At the r2SCAN level, CsLi2Mn3Sn3 [Cmmm, no. 65] shows an enthalpy of formation of 0.42 eV/atom.
At the r2SCAN level, Ba3O9W2 [P-3m1, no. 164] shows an enthalpy of formation of -2.87 eV/atom.
At the r2SCAN+rVV10 level, cubic rubidium antimonide shows an enthalpy of formation of -0.52 eV/atom.
According to r2SCAN, ZnCoMnO3 [Cc] has an enthalpy of formation of -1.53 eV/atom.
At the r2SCAN+D4 level, Li3MoBr6 [P-62m] shows an enthalpy of formation of -1.34 eV/atom.
At the PBE level, Bi2Nb2Zn [Immm, no. 71] shows an enthalpy of formation of 0.22 eV/atom.
At the r2SCAN level, EuRhSb [Pnma, no. 62] shows an enthalpy of formation of -0.93 eV/atom.
According to r2SCAN, Na2PtSe2 [Cmc21] has an enthalpy of formation of -0.97 eV/atom.
At the PBE level, Mn2NaNiO6 [Cm, no. 8] shows an enthalpy of formation of -1.46 eV/atom.
According to PBE, La5Ru2Sn [I4/mcm, no. 140] has an enthalpy of formation of -0.43 eV/atom.
At the r2SCAN+rVV10 level, LiSbSe2 [Pnnm] shows an enthalpy of formation of -0.67 eV/atom.
According to r2SCAN, RbSbF6 [Fm-3m] has an enthalpy of formation of -2.76 eV/atom.
At the r2SCAN+rVV10 level, AsBaSb [Cmmm, no. 65] shows an enthalpy of formation of -0.94 eV/atom.
According to r2SCAN, lithium hexafluoroniobate [C2/m, no. 12] has an enthalpy of formation of -3.38 eV/atom.
At the r2SCAN level, La5Ni2Sn [I4/mcm, no. 140] shows an enthalpy of formation of -0.41 eV/atom.
At the r2SCAN level, CrVO4 [Pnc2] shows an enthalpy of formation of -2.47 eV/atom.